Computed values

HSE06 on r2SCAN+rVV10 geometries predicts that HfO2, tetragonal, S.G. P42/nmc (0% biaxial strain relative to the polar phase's (111) plane, lowest-energy orientation for this phase) (remark: the same calculation in r2SCAN+rVV10 missed its lab check) has an energy relative to the polar orthorhombic Pca2_1 film of 77.7 meV per formula unit.